Computed values

| formula | space group | theory | calculated electronic band gap [eV] |
|---|---|---|---|
| CuPt-ordered In2PAs | R3m | HSE06 | 0.89 |